Simulation summary

formula, symmetry, case, method, work function [eV]
tungsten molybdenum silicide W₂MoSi₆, #139, "(110) surface plane, 4.5 Å thin film", optB88-vdW, 4.61